Simulation summary

crystal; system; method; remark; barrier height for polarization switching [meV per formula unit]
AlN (wurtzite); (0001) film with εxx = εyy = 0% in the film plane, all dipoles reversed together via the layered hexagonal structure; RPA@r²SCAN on r²SCAN+rVV10 geometries; not checked against measurements; 435.8